First-principles data

crystal	space group	case	functional	remark	result
CdCsKO2	C2/m, no. 12	-	PBEsol	-	electron effective mass 0.38 m_e
GeLa4P	P4/mmm, no. 123	-	r²SCAN	-	formation energy -0.89 eV/atom
RuTa3W2	P4/mmm, no. 123	-	SevenNet-0 (machine-learned potential)	without LO-TO splitting	highest zone-center phonon 140 cm-1
bismuth sulfide (Bi2S3)	P2_1/m, no. 11	-	HSE06	doubtful: it relaxed to a cell whose proportions differ from the given one's by over 8%; without LO-TO splitting	highest zone-center phonon 296 cm-1
ordered Al0.5Ga0.5N	P3m1, no. 156	superlattice period 1 + 1	HSE06+BSE	-	refractive index at 589 nm with excitons 2.304
InIrNiSc	F-43m, no. 216	-	LDA	-	lowest optical phonon at the zone centre (negative if imaginary) 128.1 cm⁻¹
ε-FeSi-type nickel monosilicide	-	(001)-plane biaxial strain: -2%	AM05	-	density of states within about 0.2 eV of the Fermi level 0.306 states/eV per atom; energy relative to the unstrained cell 4.874 meV/atom; mean in-plane stress, positive in tension -3.023 GPa
BiIn4Sb3	P-43m, no. 215	-	AM05	-	volume 35.8 Å³/atom
MoPtAl2	P4/mmm	-3% biaxial strain in the (001) plane	WC	-	density of states within about 0.2 eV of the Fermi level 0.771 states/eV per atom; mean Fermi velocity 2.942 10⁵ m/s
beryllium sulfide (BeS)	P4_2/mnm, no. 136	-	PBEsol	-	volume 14.9 Å³/atom
PbSe2	Pnnm	-	sX-LDA	-	theoretical band gap 0.50 eV
ordered Mg0.5Hg0.5S	I-42d, no. 122	-	PBEsol	-	theoretical band gap 1.24 eV